Rh3PtBi4 (space group P2/m)
functional: DFT (r2SCAN)
lightness in the CIE L*a*b* color space: 79
CIELAB a*: 4
CIE b*: 7
C* value in CIELAB color space: 8

PaO2F (space group P3m1)
functional: r²SCAN shifted to the HSE06 gap
n(0): 2.03
electronic contribution to the dielectric constant: 4.11
refractive index at 589 nm: 2.08
optical anisotropy Δn in the long-wavelength limit: 0.179
birefringence (λ = 589 nm): 0.187
Abbe number: 29

BaMgIrAl₂ (space group P4/mmm, no. 123)
functional: DFT (r2SCAN)
resistivity–mean free path product along the worst axis: 38.3 ×10⁻¹⁶ Ω m²
current spin polarisation P: 14 %

Ta₃W₂Ir (space group P4/mmm, no. 123)
functional: DFT (r2SCAN)
Im ε_inter at ħω = 3 eV: 15
Im ε_inter at ħω = 5 eV: 18